| crystal | symmetry | case | method | remark | result | experiment |
|---|---|---|---|---|---|---|
| InGa3Te2Se2 | P3m1 | neutral Te vacancy (next to 3 Ga), 32-atom cell, from the pure elements | MACE-MPA-0+D3(BJ) (machine-learned potential) | - | E_f 2.29 eV | - |
| α-SnO | P4/nmm | - | MACE-MPA-0 (machine-learned potential) | doubtful: it includes the strain energy of another functional's geometry | formation enthalpy -1.39 eV/atom | formation enthalpy -280.7 kJ/mol, or -1.455 eV/atom (298 K) |
| Cd2I3Cl | - | sheet | r²SCAN | - | lattice parameter along the a axis 8.353 Å; mean distance to the closest neighbouring atom 2.882 Å; distance between the outermost atomic planes 3.525 Å; avg. distance from I to its 3 NNs 2.987 Å | - |
| InAs | - | (110) film, about 9 Å thick | HSE06@PBE | - | ionization potential (IP) 5.22 eV | - |
| TaVO5 | Pnma | W substituting for V, 1 in 4 | HSE | doubtful | cell spin magnetic moment 0.000 μ_B; maximum local spin moment 0.194 μ_B | - |
| 4H-SnS2 | P63mc | two-dimensional crystal, 2-layer slab | PBE+D3(BJ) | - | electron affinity (EA) 5.25 eV | SnS2 (P-3m1): electron affinity 4.2 eV |
| Pb2Sn2Te3Se | I4/mmm | - | GGA-PBEsol | doubtful: the cell and its end members may not have kept one structure | alloy formation enthalpy from the P4/mmm parent compounds PbSnTe2 and PbSnSe2 23.17 meV/atom | - |
| K4CdP2 | R-3m | neutral K vacancy (V_K) (10-fold site), simulation box of 28 atoms | GGA-PBE | - | cell spin magnetic moment 0.997 μ_B; maximum local spin moment 0.051 μ_B | - |
| rock-salt ScN | Fm-3m | (001) surface, 11.2 Å film | GGA-PBEsol | - | γ_surf 1.35 J/m² | - |
| ferroelectric LiNbO3 | R3c | neutral Nb antisite on the Li site (Nb_Li), simulation box of 40 atoms | GGA-PBEsol | - | cell spin magnetic moment 1.981 μ_B; maximum local spin moment 0.772 μ_B | - |
| Sb4Se3Te3 | Pm | Br-for-Te substitution (Br_Te) (site 1 of 3), 1 in every 12 substituted | PBE+D3 | - | calculated energy gap between occupied and unoccupied states 0.000 eV | - |
| Al2B2P3N | P3m1 | - | r²SCAN | doubtful: it includes the strain energy of another functional's geometry | alloy formation enthalpy from the P3m1 parent compounds AlBN2 and AlBP2 -10.36 meV/atom | - |
| KRbHfCl6 | F-43m | - | HSE | - | calculated electronic band gap 5.45 eV | - |
| orthorhombic Ag2SO4 | - | (010) facet, 8.5 Å thick film | HSE06@PBE | - | electron affinity (EA) 4.51 eV | - |
| BaSrTiSnO6 | I-4 | Sb substituting for Ti, 1 in 4 | GGA-PBEsol | doubtful: the moment doesn't fit the electron count, so bands are partly filled on this k-mesh | cell spin magnetic moment 0.759 μ_B; maximum local spin moment 0.153 μ_B | - |
| Sn2SiGeO8 | Immm | - | GGA-PBEsol | - | average volume per atom 10.4 Å^3/atom | - |